HSEsol gives a (110)-oriented surface of Al<sub>2</sub>CuPt<sub>2</sub>Ti in P2/m (11.3 Å thick film) a work function φ of 4.5 eV.
r²SCAN gives the (110) surface of Mg3La4Sc in P4/mmm (8.2 Å film) (remark: doubtful: the cells may differ in a second way, such as a distortion that only some of them made, so their differences needn't come from the stated change) a work function φ of 3.1 eV.
MS-PBEl predicts that a (11-20)-oriented surface of GeNbPt in P-6m2 (8.6 Å thick film) has a work function φ of 4.6 eV.
r²SCAN gives the (10-10) surface of MgAl2B6 in P6/mmm (4.5 Å film) a work function φ of 5.1 eV.